B3LYP-D4/C-PCM gives the transition state in the aqueous cleavage of the Al-N bond of Al(NH2)2(NH3)-NHAl(NH2)2(NH3) (a cluster model of AlN) by HCl (3 further explicit waters, etchant at 1 mol/L, its parts already together, direct path with no adduct; at this point: Al-Cl forms and Al-N breaks) an Al–N(leaving group) distance of 2.860 Å, an imag. freq. (abs. value) of 200 cm^-1, an incipient Al–Cl bond length of 2.441 Å and an entering group–reaction centre–leaving group angle of 83 deg.